First-principles data

ωB97M-V/SMD//B3LYP-D4 gives the breaking of the silicon-silicon bond in SiH(SiH$_{3}$)$_{2}$-SiH$_{3}$ (a molecular model of silicon) by the F⁻ ion in water (1 M etchant, 3 more waters treated explicitly, associative channel) (remark: this method missed its lab check; no saddle was found, so a constrained structure stands in for it) a TS1 electronic energy relative to the free reactants (Si-F bond forms) of -5.7 kJ/mol and an electronic energy of TS2 (Si–Si bond cleavage) relative to separated reactants of 46.4 kJ/mol. ωB97M-V/SMD//B3LYP-D4 gives the attack of aqueous F⁻, accompanied by NH$_{4}$⁺, on SiGe (modeled by the GeH$_{3}$-SiH$_{3}$ cluster) with rupture of the Ge–Si bond (3 more waters included explicitly, 1 mol dm⁻³ etchant with its components already associated, proceeds directly with no adduct) (remark: this method missed its lab check; no saddle was found, so a constrained structure stands in for it) an E(TS1) − E(separated reactants), Ge–F made and Ge–Si broken of 122.1 kJ/mol and an E$_{elec}$ of the Ge–O bond-forming transition state TS2 relative to the sum of the isolated reactant energies of 118.6 kJ/mol.